La2GeAt2 (space group #164) was studied in r2SCAN+rVV10, where its depth of the monolayer valence band maximum below the vacuum level equals 4.90 eV, its E_vac − E_CBM (monolayer) equals 4.30 eV, its layer thickness between outermost atomic planes equals 7.71 Å, its monolayer strain on release from the crystal equals 0.0 %, its interlayer d-spacing of the bulk equals 11.17 Å and its nearest atom-pair distance across the interlayer gap equals 4.32 Å.

Within hybrid DFT (HSE06), I on Te's site in monoclinic GaTe (space group C2/m) (site 4i at 0.04 0 0.33) is found to have a (+/-) level relative to the valence band maximum of 1.43 eV and a (+/-) level's depth below the conduction band minimum of 0.26 eV.

The point defect F_{O} in Na2K4Si6O15 (space group #15) (frac. coords [0.14, 0.11, 0.62], Wyckoff symbol 8f) was studied in r2SCAN with HSE06 band edges, where its (+/-) level relative to the valence band maximum equals 4.99 eV and its (+/-) level's depth below the conduction band minimum equals 1.00 eV.

The point defect O_{i} in NbAlBa2O6 (space group #225) was studied in r2SCAN with HSE06 band edges, where its FWHM at 300 K of the luminescence from hole capture by a centre of charge -1 equals 0.85 eV.

Within r2SCAN+rVV10 with HSE06 band edges, the point defect La_{Ca} in BiAgCa (space group #186) (at the defect's most favorable μ limit) is found to have a formation energy at the VBM for charge state +1 of 0.72 eV and a formation energy at the VBM for charge state 0 of 0.84 eV.

Within r2SCAN with HSE06 band edges, the point defect Li_{Cd} in CdHgO2 (space group #12) (at the chemical potentials of the host's decomposition phases) (remark: further charges may be stable; The perfect crystal gains by a distortion that a defect or a carrier set off in another calculation, so it is probably unstable at 0 K, and these numbers are for the undistorted form) is found to have a midgap formation energy of 1.60 eV.

Within hybrid DFT (HSE06), a (010) slab of Ag3N5O6 (space group #36) (N termination above NO4, from the bulk band edges) is found to have a valence band maximum below the vacuum level of 6.69 eV.

A (100) slab of Sn2Ni2La (space group #129) (Sn2Ni2La termination above Sn2Ni2La) was studied in DFT (r2SCAN), where its change in distance of the outermost La atoms from the slab midplane on relaxation equals -0.17 Å and its change in distance of the outermost Sn atoms from the slab midplane on relaxation equals 0.19 Å.